Computed values

Q: What does HSE06 on r²SCAN geometries give for an O atom (bonded to 1 Ga and 2 Zn; 3.24 Å from the defect) at an O vacancy (charge 0; the missing O was bonded to 1 In and 2 Ga; nearest metals Ga at 1.6 Å, Ga at 1.6 Å, In at 2.9 Å, Ga at 3.1 Å and Zn at 3.1 Å) in amorphous In-Ga-Zn-O (In:Ga:Zn = 1:2:1) (remark: such values missed their lab check; a learned potential made the glass)?
A: The nuclear quadrupole coupling constant C_Q of ¹⁷O is 4.44 MHz.

Task: estimate the HSE06 on r²SCAN geometries result for an O atom (bonded to 1 In and 2 Ga; to 2 In and 2 Ga without the defect; 2.80 Å from the defect) at an O vacancy with one H 2.9 Å away (charge -1; as H on metal; the missing O was bonded to 2 In and 2 Ga; the metals nearest to the vacant site are Zn at 0.9 Å, In at 2.2 Å, In at 2.4 Å, Ga at 2.6 Å and Zn at 3.4 Å) in amorphous In-Ga-Zn-O (In:Ga:Zn = 2:3:1) (remark: such values missed their lab check; a learned potential made the glass; metals trap two of the electrons, and in HSE06 such forms are almost never as stable as charge +1).
Answer: nuclear quadrupole coupling constant C_Q of ¹⁷O -4.50 MHz